We ran GGA-PBEsol on ordered Cd₀.₆Zn₀.₄Se₀.₄S₀.₄Te₀.₂ (space group Imm2, no. 44) and found that its calculated band gap Eg is 0.4 eV.

When BaCF (space group C2/m, no. 12) (+2.4% biaxial strain in the (001) plane, other dimensions held) is calculated with r²SCAN, the εs is 9.

When platinum silicide (PtSi) (space group Cmcm, no. 63) is calculated with HSE, the DOS within ~0.2 eV of EF is 0.242 states/eV per atom and the mean magnitude of the group velocity on the Fermi surface is 5.870 10⁵ m/s.

When ordered Mg₀.₂₅Cd₀.₇₅S (space group P-43m, no. 215) is calculated with LDA, the E_form is -0.9 eV/atom.

When CaY2SnC (space group P4/mmm) is calculated with GGA-PBEsol, the E_form is -0.6 eV/atom.

We ran TASK on ordered In₀.₂₅Al₀.₇₅P₀.₅Sb₀.₅ (space group R3m, no. 160) and found that its calculated band gap Eg is 1.5 eV.

We ran BEEF-vdW on Lu₄SnC₂P (space group P-6m2, no. 187) and found that its mean atomic volume is 20 Å³/atom.

When the aluminum yttrium lutetium oxide AlY₂LuO₆ (space group P3m1, no. 156) is calculated with GGA-PBEsol, the directional harmonic mean hole mass ⟨1/mh*⟩⁻¹ is 0.921 m_0.